First-principles data

Sr2Mg5In3 (space group P-4m2), In_Mg⁰ (site 4 of 4), 30-atom cell by HSE06 -> DOS near EF (about ±0.4 eV) 0.411 states/eV per atom
Ag4BiSb (space group F-43m), Sn_Bi, 1 in 4 by r²SCAN+SOC (remark: doubtful) -> DOS near EF (about ±0.4 eV) 0.372 states/eV per atom